Calculated properties

oxygen vacancy near the a-Al₂O₃/a-InGaZn₄O₇ interface, layer: amorphous InGaZn₄O₇, distance from interface 2: 2.6 Å, bonded atoms: 3 In by r2SCAN (remark: one site in one model; shallow levels aren't counted; a lower structure may be missing) => charge state stable throughout the band gap of amorphous InGaZn₄O₇ 2 e